Simulation summary

r2SCAN-D4//ωB97X-D3(BJ) predicts that the reaction SiCl3(NCO)(g) + e⁻ → SiCl2(NCO)⁺(g) + Cl⁻(g) + e⁻ (remark: not checked against measurements) has a thermochemical threshold energy at 0 K of 8.80 eV.
r2SCAN+rVV10 predicts that the reaction AlMe3 → AlMe2* + Me* (dissociative adsorption) on bare α-Al2O3(0001) (slab area 1.37 nm² per cell) (remark: not checked against measurements) has an adsorption energy before reaction (negative if bound) of -4.04 eV and a reaction energy (from the separated reactants to the product, at the best site found) of -4.13 eV.
LAK ΔSCF on r2SCAN geometries predicts that the O atom (of those within 4 Å) whose 1s level changes most at an O vacancy (charge +2) in amorphous oxide with a metal composition of In:Ga:Zn = 5:1:6 (remark: not checked against measurements; a learned potential made the glass; some sites aren't minima in HSE06; some sites include a lasting rearrangement of the glass) has a scatter (1σ) of the core-level O 1s binding-energy shift (over 16 sites) of 0.51 eV.
r2SCAN + T-matrix and Boltzmann transport gives a H interstitial (H_i) in AlAs (defect charge -1, concentration 1e20 cm⁻³, carrier-phonon scattering not included) (remark: this method missed its lab check on dopants that give free carriers; the defect's scattering is probably a little low) a reduction of the lattice thermal conductivity at 300 K of 56 % and an added thermal resistivity at 300 K of 13 m K/kW.
transition-state theory on r2SCAN+rVV10 predicts that trichloro(cyclopentadienyl)hafnium adsorbed on a full inhibitor layer of butanethiol (bound by BuSH → C4H9S* + ½ H2; 5.7 per nm²) on clean Ru(0001) (supercell area 1.57 nm², p_gas = 10 Pa) (remark: not checked against measurements; with estimated vibrations) has a log10 of the equilibrium fractional coverage by the intact molecule, ignoring reactions (250 °C) of -10.3.
ωB97M-V/SMD//B3LYP-D4 gives Si–N bond cleavage in Si(OH)3-NHSiH3 (a silicon nitride cluster model) by OH⁻ with N(CH3)4⁺ in aqueous solution (3 additional explicit water molecules, 1 M preassociated etchant, associative pathway) (remark: this method missed its lab check; ωB97M-V's Si-N barriers are far below those from measured etch rates) a gas-phase electronic part of the Gibbs energy barrier at 25 °C of 51.3 kJ/mol, a continuum solvation part of the Gibbs energy barrier at 25 °C of -1.5 kJ/mol, a zero-point part of the Gibbs energy barrier at 25 °C of -1.7 kJ/mol, a thermal enthalpy part of the Gibbs energy barrier at 25 °C of -6.3 kJ/mol and an entropic (-TΔS) part of the Gibbs energy barrier at 25 °C of 17.4 kJ/mol.
PBEsol ΔSCF on r2SCAN+rVV10 geometries predicts that a surface Ti atom (bonded to 3 O, and to O of the adsorbate; 0.6 Å above the adsorbate-free surface's top heavy atom) beside adsorbed atomic O on (111) face of TiN with a full O adlayer, one-third H-capped, occupying the positions of the missing next N layer (1.08 nm⁻² coverage) (remark: its lab check passed, but had no case like this; an idealized termination; a bond of the surface opens) has a core-level Ti 2p3/2 binding-energy shift (relative to the substrate's own line) of 1.19 eV.
r2SCAN + Boltzmann transport with electron-phonon scattering gives Heusler Ni2HfAl (remark: this method missed its lab check) a phonon-limited resistivity at 295 K of 38.4 μΩ cm and an electron mean free path at 295 K, as ρλ over the phonon-limited resistivity of 2.46 nm.
r2SCAN+rVV10 predicts that a C atom (bonded to 3 H and B) of intact adsorbed BMe3 on bare RuAl(110) (coverage 1.00 per nm²) has a bond length C-H of 1.10 Å, a bond length C-B of 1.65 Å and a height above the adsorbate-free surface's top heavy atom of 2.6 Å.
DFT (r2SCAN) predicts that a Ga atom (bonded to 4 O; 2.25 Å from the defect) at interstitial H (charge -1; as a hydroxyl; nearest metals Ga at 2.2 Å, In at 2.5 Å, Zn at 2.6 Å, Ga at 2.7 Å and Ga at 2.8 Å) in amorphous InGaZnO4 quenched at 3 K/ps (remark: such values missed their lab check; a learned potential made the glass; it may ionize in a larger cell; metals trap two of the electrons, and in HSE06 such forms are almost never as stable as charge +1; includes a lasting rearrangement of the glass) has a quadrupole coupling C_Q of ⁷¹Ga of 9.2 MHz and a field-gradient asymmetry η of 0.17.
optB88-vdW//r2SCAN+rVV10 gives the reaction O-H* + Mo(NtBu)2(NMe2)2 → O-Mo(NtBu)2(NMe2)* + HNMe2 (Mo(NtBu)2(NMe2)2 = bis(tert-butylimido)bis(dimethylamido)molybdenum) at a full inhibitor layer of trimethoxy(propyl)silane (bound by Si(nPr)(OMe)3 + H* → SiC5H13O2* + CH4O; 2.8 per nm²) on a-SiO2 (4.1 OH/nm²) (simulation cell cross-section 1.45 nm²) (remark: not checked against measurements; from a constrained structure, not a true saddle; one patch of a glass that a learned potential made; the slab has a lower form) a transition-state energy (relative to the separated reactants) of 4.17 eV and an activation barrier (from the adsorbed state) of 5.28 eV.
rev-vdW-DF2 gives CHNH2 on the (110) surface of molybdenum (remark: this method missed its lab check) a formation energy (against CH4(g), NH3(g) and H2(g)) of 0.26 eV.